Computed values

formula  symmetry  method  magnetic moment per atom [μB per atom]
monoclinic Cs4AsS5  C2/m, monoclinic  r2SCAN meta-GGA  0.0
tetragonal Pt2IrFe  I4/mmm, tetragonal  r2SCAN meta-GGA  1.2
Al2IrO6  P42/mnm  r2SCAN meta-GGA  0.0
orthorhombic Ga3RuCo3Ca2Ge  Pmm2, orthorhombic  r2SCAN meta-GGA  0.0